Compound & Symmetry & Functional & Remark & Result \\
\hline
Ba4ClF7 & Pm & hybrid DFT (HSE06) & doubtful & hole effective mass mh* harmonically averaged over directions 8.507 m_e \\
Na3LiSe2 & P-4m2 & DFT-PBEsol & - & hole effective mass mh* harmonically averaged over directions 0.720 m_e; Hill shear modulus 13.59 GPa; Young's modulus E in the Hill approximation 34.95 GPa; elastic stiffness constant C11 46.56 GPa; elastic stiffness constant C12 19.20 GPa \\
Ir4BiSb3P4 & P1 & DFT-PBEsol & doubtful & hole effective mass mh* harmonically averaged over directions 0.424 m_e \\
AsSe3S2F & P1 & HSE06+D3(BJ) & - & hole effective mass mh* harmonically averaged over directions 0.608 m_e; Hill shear modulus 8.65 GPa; Young's modulus E in the Hill approximation 21.93 GPa; ω_max(Γ) of the simulation cell 569.5 cm^-1; Poisson's ratio (Voigt–Reuss–Hill average) 0.267 \\
Cs2HfCl2I4 & C2/m & hybrid DFT (HSE06) & - & hole effective mass mh* harmonically averaged over directions 1.500 m_e; ω_max(Γ) of the simulation cell 289.8 cm^-1 \\
SnPb3O6 & R3 & DFT-PBEsol & - & hole effective mass mh* harmonically averaged over directions 1.147 m_e; Hill shear modulus 15.09 GPa; Young's modulus E in the Hill approximation 38.47 GPa; ω_max(Γ) of the simulation cell 527.2 cm^-1; Poisson's ratio (Voigt–Reuss–Hill average) 0.275; longitudinal wave speed cL in a polycrystal 2.506 km s⁻¹ \\
In3Al2P4Sb & Imm2 & DFT (r2SCAN) & doubtful & hole effective mass mh* harmonically averaged over directions 0.376 m_e \\
BaCaPt2O6 & Amm2 & DFT (r2SCAN) & - & hole effective mass mh* harmonically averaged over directions 2.163 m_e; ω_max(Γ) of the simulation cell 672.7 cm^-1; mixing energy relative to CaPtO3 and BaPtO3 in the Cmcm structure 33.14 meV atom⁻¹ \\